{"compound": "Ti in place of one Si atom 2.7 Å below the Si-terminated hexagonal MoSi2(10-11) surface", "method": "rev-vdW-DF2", "vertical position of Ti above the clean surface's outermost atoms [Å]": -2.73, "Ti displacement from the ideal lattice site [Å]": 0.07, "shortest d(Ti–Mo) [Å]": 2.61, "shortest d(Ti–Si) [Å]": 2.64, "Bader net atomic charge Q(Ti) [e]": 1.12, "maximum displacement of the host atoms [Å]": 0.14}
{"compound": "substitutional Ti impurity at a lattice site 1.5 Å beneath the (100) surface of W", "method": "rev-vdW-DF2", "vertical position of Ti above the clean surface's outermost atoms [Å]": -1.51, "Ti displacement from the ideal lattice site [Å]": 0.03, "shortest d(Ti–W) [Å]": 2.49, "Bader net atomic charge Q(Ti) [e]": 1.04, "maximum displacement of the host atoms [Å]": 0.04}
{"compound": "Ti in place of one Si atom 0.6 Å below the Si-terminated C54-TiSi2(111) surface", "system": "axes a < b < c", "method": "rev-vdW-DF2", "remark": "the clean surface is partly reconstructed", "vertical position of Ti above the clean surface's outermost atoms [Å]": -0.84, "Ti displacement from the ideal lattice site [Å]": 0.27, "distance between Ti and its nearest Ti neighbour [Å]": 2.54, "shortest d(Ti–Si) [Å]": 2.60, "Bader net atomic charge Q(Ti) [e]": 0.59, "maximum displacement of the host atoms [Å]": 0.40}
{"compound": "one titanium atom incorporated on the aluminum sublattice of NiAl at 2.1 Å below the Al/Ni-terminated (110) face", "method": "rev-vdW-DF2", "vertical position of Ti above the clean surface's outermost atoms [Å]": -2.05, "Ti displacement from the ideal lattice site [Å]": 0.08, "shortest d(Ti–Ni) [Å]": 2.39, "shortest d(Ti–Al) [Å]": 2.89, "Bader net atomic charge Q(Ti) [e]": 1.23, "maximum displacement of the host atoms [Å]": 0.06}
{"compound": "substitutional Ti on one Si site 4.4 Å below the Si-terminated (112) surface of tetragonal WSi₂", "method": "rev-vdW-DF2", "vertical position of Ti above the clean surface's outermost atoms [Å]": -4.04, "Ti displacement from the ideal lattice site [Å]": 0.37, "shortest d(Ti–W) [Å]": 2.53, "shortest d(Ti–Si) [Å]": 2.63, "Bader net atomic charge Q(Ti) [e]": 1.14, "maximum displacement of the host atoms [Å]": 0.30}
{"compound": "substitutional Ti impurity at a lattice site 4.3 Å beneath the (111) surface of Rh", "method": "rev-vdW-DF2", "vertical position of Ti above the clean surface's outermost atoms [Å]": -4.33, "Ti displacement from the ideal lattice site [Å]": 0.01, "shortest d(Ti–Rh) [Å]": 2.66, "Bader net atomic charge Q(Ti) [e]": 1.40, "maximum displacement of the host atoms [Å]": 0.04}
{"compound": "Ti_Co defect 0.7 Å beneath the Si-terminated (111) surface of CoSi₂", "method": "rev-vdW-DF2", "vertical position of Ti above the clean surface's outermost atoms [Å]": -0.23, "Ti displacement from the ideal lattice site [Å]": 0.46, "shortest d(Ti–Si) [Å]": 2.57, "Bader net atomic charge Q(Ti) [e]": 1.13, "maximum displacement of the host atoms [Å]": 0.55}
{"compound": "titanium substituting for a single nickel atom 0.7 Å beneath the nickel-terminated (100) surface of delta-Ni₂Si", "system": "axes b < a < c", "method": "rev-vdW-DF2", "remark": "a host atom moved far off its site", "vertical position of Ti above the clean surface's outermost atoms [Å]": -0.67, "Ti displacement from the ideal lattice site [Å]": 0.56, "shortest d(Ti–Ni) [Å]": 2.36, "shortest d(Ti–Si) [Å]": 2.50, "Bader net atomic charge Q(Ti) [e]": 1.22, "maximum displacement of the host atoms [Å]": 1.20}
{"compound": "one titanium atom incorporated on the nickel sublattice of NiSi at 0.1 Å below the Ni/Si-terminated (010) face", "system": "axes b < a < c, Ti relaxes off the site", "method": "rev-vdW-DF2", "vertical position of Ti above the clean surface's outermost atoms [Å]": 0.42, "Ti displacement from the ideal lattice site [Å]": 0.88, "shortest d(Ti–Si) [Å]": 2.48, "shortest d(Ti–Ni) [Å]": 2.62, "Bader net atomic charge Q(Ti) [e]": 1.16, "maximum displacement of the host atoms [Å]": 0.23}